When cubic intermetallic SrPt₄Tl (#216) is calculated with r2SCAN, the principal EFG component V_zz at the Pt site is -26.4 ×10²¹ V/m² and the asymmetry parameter η of the Pt EFG tensor is 0.00.

When orthorhombic FrGdHgSe₃ (francium gadolinium mercury selenide) (#63) is calculated with r²SCAN+rVV10, the principal EFG component V_zz at the Hg site is -19.0 ×10²¹ V/m², the asymmetry parameter η of the Hg EFG tensor is 0.23, the magnitude of the Hg quadrupole coupling constant is 178 MHz and the highest Hg NQR frequency is 89.8 MHz.

We ran r²SCAN+rVV10 on monoclinic iridium(III) iodide (#12) and found that its principal EFG component V_zz at the Ir site is 4.04 ×10²¹ V/m², its asymmetry parameter η of the Ir EFG tensor is 0.05, its magnitude of the Ir quadrupole coupling constant is 79.6 MHz and its highest Ir NQR frequency is 39.8 MHz.

We ran r2SCAN on hexagonal intermetallic Zr₆IrSn₂ (#189) and found that its principal EFG component V_zz at the Ir site is 48.1 ×10²¹ V/m², its asymmetry parameter η of the Ir EFG tensor is 0.00, its magnitude of the Ir quadrupole coupling constant is 950 MHz and its highest Ir NQR frequency is 475 MHz.

We ran r2SCAN on orthorhombic La₃Au₂Si₃ (lanthanum gold silicide) (#63) and found that its principal EFG component V_zz at the Au site is 37.5 ×10²¹ V/m², its asymmetry parameter η of the Au EFG tensor is 0.16, its magnitude of the Au quadrupole coupling constant is 496 MHz and its highest Au NQR frequency is 249 MHz.

We ran r2SCAN on orthorhombic intermetallic LaIr₂Ga₃ (#63) and found that its principal EFG component V_zz at the Ir site is -16.1 ×10²¹ V/m² and its asymmetry parameter η of the Ir EFG tensor is 0.53.

We ran r²SCAN+rVV10 on monoclinic Rb₆AuI₃Br₂ (#12) and found that its principal EFG component V_zz at the Au site is -1.77 ×10²¹ V/m², its asymmetry parameter η of the Au EFG tensor is 0.25, its magnitude of the Au quadrupole coupling constant is 23.4 MHz and its highest Au NQR frequency is 11.8 MHz.

We ran r2SCAN on honeycomb sodium iridate and found that its principal EFG component V_zz at the Ir site is -10.5 ×10²¹ V/m², its asymmetry parameter η of the Ir EFG tensor is 0.09, its magnitude of the Ir quadrupole coupling constant is 206 MHz and its highest Ir NQR frequency is 103 MHz.

We ran r2SCAN on tetragonal HfZr₂AuN (hafnium zirconium gold nitride) (#123) and found that its principal EFG component V_zz at the Au site is -3.70 ×10²¹ V/m², its asymmetry parameter η of the Au EFG tensor is 0.00, its magnitude of the Au quadrupole coupling constant is 49.0 MHz and its highest Au NQR frequency is 24.5 MHz.

When orthorhombic intermetallic Sr₃Au₂Al₃ (#63) is calculated with r2SCAN, the principal EFG component V_zz at the Au site is 18.8 ×10²¹ V/m², the asymmetry parameter η of the Au EFG tensor is 0.32, the magnitude of the Au quadrupole coupling constant is 249 MHz and the highest Au NQR frequency is 127 MHz.

We ran r2SCAN on monoclinic intermetallic Ca₈NiAu₂ (#12) and found that its principal EFG component V_zz at the Au site is 12.2 ×10²¹ V/m² and its asymmetry parameter η of the Au EFG tensor is 0.15.

We ran r2SCAN on Ca5Sn2Bi (I4/mcm) and found that its principal EFG component V_zz at the Sn site is 23.1 ×10²¹ V/m², its asymmetry parameter η of the Sn EFG tensor is 0.22, its principal EFG component V_zz at the Bi site is 0.107 ×10²¹ V/m², its asymmetry parameter η of the Bi EFG tensor is 0.64, its magnitude of the Bi quadrupole coupling constant is 1.09 MHz and its highest Bi NQR frequency is 0.176 MHz.

We ran r2SCAN on filled skutterudite BaOs₄Sb₁₂ and found that its principal EFG component V_zz at the Os site is 11.5 ×10²¹ V/m², its asymmetry parameter η of the Os EFG tensor is 0.00, its magnitude of the Os quadrupole coupling constant is 238 MHz and its highest Os NQR frequency is 119 MHz.

We ran r2SCAN on hexagonal PrPtSb (praseodymium platinum antimonide) (#186) and found that its principal EFG component V_zz at the Pt site is 29.2 ×10²¹ V/m² and its asymmetry parameter η of the Pt EFG tensor is 0.00.

We ran r²SCAN+U on hexagonal AgNi₂AuO₄ (silver nickel gold oxide) (#187) and found that its principal EFG component V_zz at the Au site is -26.3 ×10²¹ V/m², its asymmetry parameter η of the Au EFG tensor is 0.00, its magnitude of the Au quadrupole coupling constant is 348 MHz and its highest Au NQR frequency is 174 MHz.

We ran r²SCAN+rVV10 on monoclinic Ag₃OsBr₆Cl₂ (#12) and found that its principal EFG component V_zz at the Os site is -8.83 ×10²¹ V/m², its asymmetry parameter η of the Os EFG tensor is 0.63, its magnitude of the Os quadrupole coupling constant is 184 MHz and its highest Os NQR frequency is 97.7 MHz.

When ScNi2Au (P4/mmm) is calculated with r2SCAN, the principal EFG component V_zz at the Au site is -7.47 ×10²¹ V/m², the asymmetry parameter η of the Au EFG tensor is 0.00, the magnitude of the Au quadrupole coupling constant is 98.8 MHz and the highest Au NQR frequency is 49.4 MHz.

We ran r2SCAN on orthorhombic intermetallic Zr₄IrPd (#65) and found that its principal EFG component V_zz at the Ir site is -15.2 ×10²¹ V/m², its asymmetry parameter η of the Ir EFG tensor is 0.05, its magnitude of the Ir quadrupole coupling constant is 299 MHz and its highest Ir NQR frequency is 150 MHz.

When hexagonal LaAuSi (lanthanum gold silicide) (#187) is calculated with r2SCAN, the principal EFG component V_zz at the Au site is 42.8 ×10²¹ V/m² and the asymmetry parameter η of the Au EFG tensor is 0.00.

We ran r2SCAN on hexagonal intermetallic ScNiPtGa (#187) and found that its principal EFG component V_zz at the Pt site is -10.6 ×10²¹ V/m² and its asymmetry parameter η of the Pt EFG tensor is 0.00.

When trigonal intermetallic LiYPt₂Ga₂ (#164) is calculated with r2SCAN, the principal EFG component V_zz at the Pt site is 23.9 ×10²¹ V/m² and the asymmetry parameter η of the Pt EFG tensor is 0.00.

We ran r2SCAN on MgAu2(SO4)4 (Fdd2) and found that its principal EFG component V_zz at the Au site is -5.68 ×10²¹ V/m² and its asymmetry parameter η of the Au EFG tensor is 0.82.

We ran r2SCAN on monoclinic Sc₅O₂ (scandium oxide) (#15) and found that its principal EFG component V_zz at the O site is -0.52 ×10²¹ V/m², its asymmetry parameter η of the O EFG tensor is 0.62, its magnitude of the O quadrupole coupling constant is 0.322 MHz and its highest O NQR frequency is 0.091 MHz.

When rhombohedral Sr₂Au₆GaSi (strontium gold gallium silicide) (#166) is calculated with r2SCAN, the principal EFG component V_zz at the Au site is -20.5 ×10²¹ V/m² and the asymmetry parameter η of the Au EFG tensor is 0.35.

We ran r2SCAN on Y3MgRuIr2Zn2 (Amm2) and found that its principal EFG component V_zz at the Ir site is 16.8 ×10²¹ V/m², its asymmetry parameter η of the Ir EFG tensor is 0.50, its magnitude of the Ir quadrupole coupling constant is 332 MHz and its highest Ir NQR frequency is 173 MHz.

We ran r2SCAN on La2ZnIrO6 (P21/c) and found that its principal EFG component V_zz at the Ir site is -27.0 ×10²¹ V/m², its asymmetry parameter η of the Ir EFG tensor is 0.16, its magnitude of the Ir quadrupole coupling constant is 533 MHz and its highest Ir NQR frequency is 268 MHz.

We ran r2SCAN on trigonal SrTiIrO₆ (strontium titanium iridium oxide) (#149) and found that its principal EFG component V_zz at the Ir site is 1.99 ×10²¹ V/m², its asymmetry parameter η of the Ir EFG tensor is 0.43, its magnitude of the Ir quadrupole coupling constant is 39.2 MHz and its highest Ir NQR frequency is 20.2 MHz.

When monoclinic intermetallic Mg₃Pd₂Au₂ (#12) is calculated with r2SCAN, the principal EFG component V_zz at the Au site is 12.7 ×10²¹ V/m² and the asymmetry parameter η of the Au EFG tensor is 0.50.

When rhombohedral intermetallic IrPt₂Au (#166) is calculated with r2SCAN, the principal EFG component V_zz at the Au site is 0.42 ×10²¹ V/m², the asymmetry parameter η of the Au EFG tensor is 0.00, the magnitude of the Au quadrupole coupling constant is 5.52 MHz and the highest Au NQR frequency is 2.76 MHz.

When HfPt5Ge (P4/mmm) is calculated with r2SCAN, the principal EFG component V_zz at the Hf site is -2.23 ×10²¹ V/m², the magnitude of the Hf quadrupole coupling constant is 182 MHz and the highest Hf NQR frequency is 39.0 MHz.

When triclinic AuPI₃ (#2) is calculated with r²SCAN+rVV10, the principal EFG component V_zz at the Au site is 19.4 ×10²¹ V/m², the asymmetry parameter η of the Au EFG tensor is 0.44, the magnitude of the Au quadrupole coupling constant is 256 MHz and the highest Au NQR frequency is 132 MHz.

We ran r2SCAN on orthorhombic intermetallic VPd₂Au (#63) and found that its principal EFG component V_zz at the Au site is 7.62 ×10²¹ V/m², its asymmetry parameter η of the Au EFG tensor is 0.46, its magnitude of the Au quadrupole coupling constant is 101 MHz and its highest Au NQR frequency is 52.1 MHz.